DFT results

Compound	Space group	Method	Remark	E_surf [J m⁻²]
AsCl3(012) surface	No. 19	r2SCAN+rVV10	-	0.11
Ba3ZnO4(0001) surface	No. 167	DFT (r2SCAN)	may be polar	0.75